DFT results

GGA-PBEsol run on Ga3AlPN3 (Pm), +0.8% uniaxial strain along [100] finished: energy relative to the unstrained cell = 0.714 meV/atom, uniaxial stress, positive in tension = 2.195 GPa
r²SCAN run on chalcopyrite silver aluminum ditelluride, +0.8% biaxial strain in the (110) plane finished: energy relative to the unstrained cell = 0.943 meV/atom, mean in-plane stress, positive in tension = 0.611 GPa
GGA-PBEsol run on GaAl3As2Sb2 (P3m1, No. 156), +3.38% shear strain between [0001] and [11-20] finished: energy relative to the unstrained cell = 2.351 meV/atom, shear stress = 0.864 GPa
BEEF-vdW run on rhombohedral barium metatitanate, +2.25% uniaxial strain along [11-20] finished: energy relative to the unstrained cell = 1.047 meV/atom, uniaxial stress, positive in tension = 1.712 GPa
r²SCAN run on Nb6Cu3Ag (Amm2, No. 38), -2.25% biaxial strain in the (010) plane, other dimensions held (remark: doubtful: two programs disagree under PBEsol) finished: energy relative to the unstrained cell = 21.04 meV/atom
EAM (force field) run on WPt2 (Immm, No. 71), +3% biaxial strain in the (001) plane finished: energy relative to the unstrained cell = 19.83 meV/atom, mean in-plane stress, positive in tension = 6.369 GPa
DFT-LDA run on BiO2 (dibismuth tetroxide) (C2/c, No. 15), -2.4% uniaxial strain along [100] finished: energy relative to the unstrained cell = 3.926 meV/atom, uniaxial stress, positive in tension = -3.826 GPa
GGA-PBEsol run on Li2O (dilithium oxide) (P4_2/mnm, No. 136), -1.5% uniaxial strain along [100] finished: energy relative to the unstrained cell = 0.068 meV/atom, uniaxial stress, positive in tension = -0.141 GPa
PET-MAD-S 1.6+D3(BJ) (machine-learned potential) run on LaH2I (R-3m, No. 166), +3% shear strain between [11-20] and [1-100] finished: energy relative to the unstrained cell = 2.075 meV/atom, shear stress = 1.077 GPa
GAM run on Sb3Se2 (R-3m, No. 166), -2.4% biaxial strain in the (0001) plane (remark: doubtful) finished: energy relative to the unstrained cell = 5.154 meV/atom
r²SCAN run on CdBeZn2S4 (P3m1, No. 156), +6.75% shear strain between [1-100] and [0001] finished: energy relative to the unstrained cell = 7.034 meV/atom, shear stress = 1.691 GPa
vdW-DF3-opt2 run on Rb2ZrClI3Br2 (Cm, No. 8), +1% uniaxial strain along [001] finished: energy relative to the unstrained cell = 0.231 meV/atom, uniaxial stress, positive in tension = 0.208 GPa
r²SCAN run on delafossite silver indium oxide, -2% uniaxial strain along [11-20] finished: energy relative to the unstrained cell = 2.696 meV/atom, uniaxial stress, positive in tension = -2.961 GPa
PET-OMat-S (machine-learned potential) run on gamma-trisilicon tetranitride (Fd-3m, No. 227), +4.5% uniaxial strain along [111], other dimensions held finished: energy relative to the unstrained cell = 35.97 meV/atom, uniaxial stress, positive in tension = 29.14 GPa
SG4 run on KTlI2 (R3m, No. 160), +3% uniaxial strain along [11-20] finished: energy relative to the unstrained cell = 1.079 meV/atom, uniaxial stress, positive in tension = 0.272 GPa
rigid-ion Morse (force field) run on Zn6TiO8 (Fm-3m, No. 225), +0.75% uniaxial strain along [111] finished: energy relative to the unstrained cell = 0.455 meV/atom, uniaxial stress, positive in tension = 1.942 GPa
r2SCAN+D3(BJ) run on AuS (gold monosulfide) (C2/m, No. 12), -2.25% biaxial strain in the (100) plane finished: energy relative to the unstrained cell = 5.775 meV/atom, mean in-plane stress, positive in tension = -1.888 GPa
GGA-PBEsol run on In2NP (P3m1, No. 156), -1.5% biaxial strain in the (0001) plane finished: energy relative to the unstrained cell = 4.170 meV/atom, mean in-plane stress, positive in tension = -2.335 GPa
r2SCAN+D3(BJ)-ATM run on MgB2C2 (Pnnm, No. 58), +3.6% shear strain between [010] and [001] finished: energy relative to the unstrained cell = 2.558 meV/atom, shear stress = 2.497 GPa
PET-OMat-S (machine-learned potential) run on AlSb (F-43m), -1% uniaxial strain along [111] finished: energy relative to the unstrained cell = 0.832 meV/atom, uniaxial stress, positive in tension = -0.878 GPa
GGA-PBEsol run on CdSnSb2 (I-42d, No. 122), -2.4% biaxial strain in the (100) plane finished: energy relative to the unstrained cell = 7.051 meV/atom, mean in-plane stress, positive in tension = -1.391 GPa
GGA-PBEsol run on wurtzite zinc monoselenide, +1.8% shear strain between [11-20] and [1-100] finished: energy relative to the unstrained cell = 0.614 meV/atom, shear stress = 0.492 GPa
GFN1-xTB (tight binding) run on B1 indium monoarsenide, -4.5% uniaxial strain along [110] finished: energy relative to the unstrained cell = -2.299 meV/atom, uniaxial stress, positive in tension = 0.652 GPa
r2SCAN+SOC run on Rb2Cu2HfS4 (C222, No. 21), +3% uniaxial strain along [001] finished: energy relative to the unstrained cell = 4.461 meV/atom, uniaxial stress, positive in tension = 1.941 GPa